{"formula": "As1 Ga4 N1 P2", "sg": "#156", "case": "(11-20) surface plane, 3.7 Å film", "xc": "hybrid DFT (HSE06)", "ionization potential [eV]": 6.17}
{"formula": "At1 Cl3", "sg": "#36", "xc": "HSE06+D3(BJ)", "remark": "doubtful: it relaxed to a cell whose proportions differ from the given one's by over 8%", "E_form [eV per atom]": -0.50}
{"formula": "Ba2Bi", "sg": "I4/mmm", "case": "(100) surface, 5.2 Å film", "xc": "DFT-PBEsol", "specific surface energy [J/m2]": 0.35}
{"formula": "strontium orthosilicate", "sg": "#70", "case": "(010) surface plane, 10.2 Å film", "xc": "DFT (r2SCAN)", "specific surface energy [J/m2]": 1.20}
{"formula": "Ca1 Cr1 F6", "sg": "#148", "case": "neutral vacancy on the calcium sublattice (V_Ca), 32-atom cell", "xc": "DFT (r2SCAN)", "M_tot per cell [μ_B]": 6, "largest local magnetic moment (spin contribution) [μ_B]": 1.722}
{"formula": "InSiTe3", "sg": "P-31m", "case": "sheet, 2 layers", "xc": "HSE06+D3", "avg. NN distance r_NN [Å]": 2.562, "thickness d from the bottommost to the topmost atom [Å]": 11.07, "average spacing between adjacent layers [Å]": 7.300}
{"formula": "K1 Na1 O4 Zn3", "sg": "#8", "case": "neutral vacancy on the oxygen sublattice (V_O) (next to 2 Na and 2 Zn), 27-atom cell", "xc": "DFT (r2SCAN)", "calculated largest gap near E_F [eV]": 1.341, "calculated gap between the highest occupied and lowest unoccupied levels [eV]": 1.341}
{"formula": "hexagonal GeSb4Te7", "sg": "P-3m1", "case": "Nb substituting for Sb (site 2 of 2), 1 in 16", "xc": "rVV10", "substitution energy E_sub [eV]": 0.36}